Calculated properties

formula & space group & theory & net moment [μB per atom] \\
\hline
MnCo$_{4}$Al$_{3}$ & Im$\bar{3}$m, cubic & r2SCAN meta-GGA & 0.54 \\
B1 Ni2 Zn1 & Cmcm & r2SCAN meta-GGA & 0.00 \\
Ba4GaTe5 & C2/m & r2SCAN meta-GGA & 0.00 \\
LiRhSn4 & I4/mcm & r2SCAN meta-GGA & 0.00 \\